Calculated properties

At the r2SCAN+rVV10 shifted to the HSE06 gap level, PbReO4Cl (No. 12) shows a RI at 589 nm (along b) of 1.95, a n(589 nm) nearly ⊥ ab of 2.07 and a RI at 589 nm (vibration direction 7° from a) of 2.08.
At the r2SCAN shifted to the HSE06 gap level, chalcopyrite BeGeN2 shows a no(589 nm) of 2.22 and an index of refraction along c at a wavelength of 589 nm of 2.21.
At the r2SCAN+rVV10 shifted to the HSE06 gap level, K4ZnP2 (No. 166) shows a no(589 nm) of 2.25 and an index of refraction along c at a wavelength of 589 nm of 3.00.
According to r2SCAN shifted to the HSE06 gap, Mg2HgS3 (Fdd2) has a na(589 nm) of 2.35, a RI at 589 nm (along b) of 2.33 and an index of refraction along c at a wavelength of 589 nm of 2.32.
At the r2SCAN shifted to the HSE06 gap level, Na2ReO3 (No. 193) shows a no(589 nm) of 2.04 and an index of refraction along c at a wavelength of 589 nm of 2.69.
At the r2SCAN shifted to the HSE06 gap level, TlMgF5 (C2/c) shows a RI at 589 nm (along b) of 1.51, a n (λ = 589 nm, E at 8° to c) of 1.52 and a refractive index nearly perpendicular to (100) at a wavelength of 589 nm of 1.55.
At the r2SCAN shifted to the HSE06 gap level, SrCaSi (No. 129) shows a no(589 nm) of 3.23 and an index of refraction along c at a wavelength of 589 nm of 3.26.
At the r2SCAN shifted to the HSE06 gap level, YScSi4CN6 (No. 186) shows a no(589 nm) of 2.40 and an index of refraction along c at a wavelength of 589 nm of 2.35.
At the r2SCAN+rVV10 shifted to the HSE06 gap level, RaYCuSe3 (No. 63) shows a na(589 nm) of 2.74, a RI at 589 nm (along b) of 2.64 and an index of refraction along c at a wavelength of 589 nm of 2.74.
At the r2SCAN shifted to the HSE06 gap level, Nd2CuScS5 (No. 36) shows a na(589 nm) of 2.79, a RI at 589 nm (along b) of 3.06 and an index of refraction along c at a wavelength of 589 nm of 2.85.
At the r2SCAN+U+rVV10 shifted to the HSE06 gap level, NaYMnBr6 (P-31c) shows a no(589 nm) of 1.91 and an index of refraction along c at a wavelength of 589 nm of 1.88.
At the r2SCAN+rVV10 shifted to the HSE06 gap level, SiSCl (No. 2) shows a n (λ = 589 nm, E at 39° to c) of 1.88, an index of refraction at 29° to the b-axis for a wavelength of 589 nm of 1.97 and a RI at 589 nm (vibration direction 29° from a) of 2.08.
According to r2SCAN+rVV10 shifted to the HSE06 gap, Zn4AsPI2 (No. 82) has a no(589 nm) of 2.77 and an index of refraction along c at a wavelength of 589 nm of 2.76.
According to r2SCAN+U shifted to the HSE06 gap, Na2U2O5F2 (No. 139) has a no(589 nm) of 1.89 and an index of refraction along c at a wavelength of 589 nm of 1.78.
According to r2SCAN shifted to the HSE06 gap + SOC, KBi3O4Cl2 (No. 38) has a na(589 nm) of 2.31, a RI at 589 nm (along b) of 2.31 and an index of refraction along c at a wavelength of 589 nm of 2.11.
At the r2SCAN+rVV10 shifted to the HSE06 gap level, HfRuI6 (No. 162) shows a no(589 nm) of 2.46 and an index of refraction along c at a wavelength of 589 nm of 2.84.
At the r2SCAN+rVV10 shifted to the HSE06 gap level, C8H8CdN6S2 (P21/c) shows a n (λ = 589 nm, E at 27° to c) of 1.70, a RI at 589 nm (vibration direction 45° from a) of 1.82 and a RI at 589 nm (along b) of 2.02.
According to r2SCAN+U shifted to the HSE06 gap, Li2AgVCl6 (R3) has a no(589 nm) of 1.95 and an index of refraction along c at a wavelength of 589 nm of 1.96.
According to r2SCAN shifted to the HSE06 gap, Ra2NbF8 (Cm) has a n (λ = 589 nm, E at 53° to c) of 1.60, a RI at 589 nm (along b) of 1.61 and a RI at 589 nm (vibration direction 18° from a) of 1.61.
According to r2SCAN+rVV10 shifted to the HSE06 gap, SrInPuBr6 (No. 163) has a no(589 nm) of 1.89 and an index of refraction along c at a wavelength of 589 nm of 1.86.
According to r2SCAN shifted to the HSE06 gap, Al(TeO3)F (No. 14) has a RI at 589 nm (along b) of 1.86, a RI at 589 nm (vibration direction 47° from a) of 1.92 and a n (λ = 589 nm, E at 31° to c) of 1.98.
According to r2SCAN shifted to the HSE06 gap, Nd2NCl2F (No. 72) has a na(589 nm) of 2.09, a RI at 589 nm (along b) of 2.12 and an index of refraction along c at a wavelength of 589 nm of 2.19.
According to r2SCAN+rVV10 shifted to the HSE06 gap, (H3O)Na3(UO2)2(SeO3)4·H2O (No. 2) has an index of refraction at 35° to the b-axis for a wavelength of 589 nm of 1.80, a RI at 589 nm (vibration direction 40° from a) of 1.85 and a n (λ = 589 nm, E at 22° to c) of 1.86.
At the r2SCAN+rVV10 shifted to the HSE06 gap level, Ge2Br3F (No. 12) shows a n (λ = 589 nm, E at 19° to c) of 1.99, a RI at 589 nm (along b) of 2.30 and a RI at 589 nm (vibration direction 41° from a) of 2.38.
According to r2SCAN+rVV10 shifted to the HSE06 gap, C6H4Ag2AsNO6 (No. 4) has an index of refraction for 589 nm light polarized perpendicular to the bc-plane of 1.94, a RI at 589 nm (along b) of 2.04 and an index of refraction along c at a wavelength of 589 nm of 2.06.
According to r2SCAN shifted to the HSE06 gap, CuScSnSe2S (Cmcm) has a na(589 nm) of 4.11, a RI at 589 nm (along b) of 4.07 and an index of refraction along c at a wavelength of 589 nm of 4.21.
At the r2SCAN+rVV10 shifted to the HSE06 gap level, MgCO3·3H2O (P21/c) shows a na(589 nm) of 1.44, a RI at 589 nm (along b) of 1.52 and a n(589 nm, E ⊥ ab) of 1.55. As measured, it has a refractive index of 1.501 (nesquehonite, at 589 nm, anisotropic crystal).
According to r2SCAN shifted to the HSE06 gap, Na2NbO2(AsO4) (No. 15) has a RI at 589 nm (along b) of 1.79, a na(589 nm) of 1.83 and a n(589 nm, E ⊥ ab) of 1.88.
At the r2SCAN shifted to the HSE06 gap level, Ag5SbO5 (No. 12) shows a RI at 589 nm (along b) of 2.42, a n (λ = 589 nm, E at 28° to c) of 2.56 and a RI at 589 nm (vibration direction 51° from a) of 2.78.
According to r2SCAN+rVV10 shifted to the HSE06 gap, La(OH)Br2 (No. 11) has a n (λ = 589 nm, E at 23° to c) of 1.97, a RI at 589 nm (vibration direction 47° from a) of 1.99 and a RI at 589 nm (along b) of 2.00.
According to r2SCAN shifted to the HSE06 gap, La2WO6 (P21/c) has a n (λ = 589 nm, E at 4° to c) of 2.08, a refractive index nearly perpendicular to (100) at a wavelength of 589 nm of 2.12 and a RI at 589 nm (along b) of 2.15.
At the r2SCAN shifted to the HSE06 gap level, Li2YZrF8 (I-4) shows a no(589 nm) of 1.53 and an index of refraction along c at a wavelength of 589 nm of 1.54.